{"compound": "NbMoS4", "space_group": "P-6m2", "method": "PET-OMAD-S (machine-learned potential)", "remark": "doubtful: it includes the strain energy of another functional's geometry", "ΔE_f [eV per atom]": -1.04}
{"compound": "Fe3Rh3AsP2", "space_group": "Pm", "system": "+1.5% uniaxial strain along [010]", "method": "DFT (PBE)", "maximum first-shell bond length around arsenic [Å]": 2.574, "average strain perpendicular to the loading direction [%]": -0.684}
{"compound": "Pb2GeSi5", "space_group": "Cmm2", "system": "cell parameters taken from Sn2GeSi5", "method": "DFT (PBEsol)", "N(E) within ~0.2 eV of E_F [states/eV per atom]": 0.058}
{"compound": "SnGeO4", "space_group": "Cmmm", "system": "biaxially strained by +2% in the (001) plane", "method": "rigid-ion Morse (force field)", "cell volume per atom [Å³ per atom]": 10.9}